Computed values

SevenNet-l3i5 (machine-learned potential) gives Co15Al4 intermetallic (P4/mmm, no. 123) ((001)-plane biaxial strain: -2%) a cell volume per atom of 11.5 Å³/atom.

PBE predicts that an atomically thin sheet of zirconium titanium tin selenide (ZrTiSnSe6) (+2.4% in-plane biaxial strain) has an IP of 5.89 eV.

rev-vdW-DF2 predicts that 2H-WSe2 (P6_3/mmc, no. 194) ((0001)-plane biaxial strain: -1%) has a minimum optical phonon frequency ω_min at the Γ point (imaginary modes negative) of 15.01 1/cm.

PBE+U gives strontium iron tantalum oxide (SrFe2Ta2O9) (Cmc2_1, no. 36) a cell volume per atom of 14.8 Å³/atom.

PBE gives HfZr2Ta3N6 (Pmm2) a near-Fermi-level density of states (DOS, window half-width ≈ 0.4 eV) of 0.360 states/eV per atom.

PBE gives tungsten molybdenum carbide (WMo6C7) (Cm, no. 8) a cell volume per atom of 10.4 Å³/atom.

PBEsol gives InGaPAs (I2_12_12_1, no. 24) (-0.5% [010] uniaxial strain) a length of lattice vector a of 5.758 angstrom, a unit cell dimension b of 5.723 angstrom, a lattice parameter c of 11.61 angstrom, a calculated density of 5.044 g/cm3, a nearest-neighbor distance averaged over all atoms of 2.443 angstrom and a minimum first-shell coordination distance d_min of Ga of 2.383 angstrom.

GFN1-xTB (tight binding) gives Ga4NPAs2 (I-4) (-1% biaxial strain in the (001) plane) a cell volume per atom of 20.1 Å³/atom.